First-principles data

When Sr3Sn4As4 (C2/m) is calculated with r2SCAN+rVV10, the shear modulus μ is 25 GPa and the elastic modulus is 64 GPa. We ran r2SCAN meta-GGA on RbTa8B2Te8 (Cm) and found that its ΔEf is -0.61 eV per atom. When CaMgW2O8 (C2/m) is calculated with HSE06 hybrid DFT, the theoretical bandgap energy is 6.56 eV. We ran r2SCAN+rVV10 on Na2BaHgTe2 (P-3m1) and found that its net magnetization is 0.00 μB/atom.